Calculated properties

HSE06 hybrid DFT gives L12 CrNi$_{3}$ (uniaxial strain ∥ [001]: +2%, transverse dimensions constant) a calculated band gap of 0.00 eV. PBE0 predicts that bismuth oxyselenide (I4/mmm, no. 139) has a calculated band gap of 1.76 eV. HSEsol predicts that Ir5CuAl4 (P4/mmm) has a calculated band gap of 0.00 eV. OFR2 gives the Au-Ag compound AuAg$_{2}$ (C2/m, no. 12) (under biaxial strain of -2.25% in the (001) plane) a calculated band gap of 0.00 eV.